DFT results

compound  space group  method  remark  result
Gd2MgGe2  P4/mbm  r2SCAN  metallic, and in good metals electrons carry most of the heat  bulk/shear modulus ratio 1.29; vl 4.66 km s⁻¹; transverse sound velocity 2.87 km s⁻¹; mean sound speed 3.17 km s⁻¹; θ_Debye 332 K; κph,min 0.72 W/m-K
rhombohedral Sc2AgZn16  No. 160  r2SCAN  -  second-order elastic constant C11 174 GPa; second-order elastic constant C12 66.1 GPa; second-order elastic constant C13 58.8 GPa; second-order elastic constant C33 179 GPa; second-order elastic constant C44 48.7 GPa; second-order elastic constant C14 -4.2 GPa
triclinic Li4MnF7  No. 2  r²SCAN+U  -  heat of formation -3.04 eV per atom
orthorhombic Ti2WGe6  No. 21  r2SCAN  -  heat of formation -0.23 eV per atom